[r2SCAN+U on a learned potential's paths] schafarzikite-type NiSb₂O₄, vacancy-mediated nickel self-diffusion, ion charge: 2, path: the easiest that leads in all three directions: energy barrier for 3D migration = 4.46 eV
[DD-RSH-CAM] InSiTe₃ in P3̄1m, tellurium vacancy defect (Vac_{Te}) (remark: further charges may be stable): transition level ε(0/2+) measured from the VBM = 0.34 eV, transition level ε(0/2+) measured down from the CBM = 0.70 eV